Simulation summary

Calculations on TlReO₄ (#81) with r2SCAN yield a net magnetic moment μ of 0.00 μB per atom.

With r2SCAN, we obtain for KNaRhH₅ (#8) a D_calc of 2.65 g/cm^3 and a cohesion energy of 2.71 eV/atom.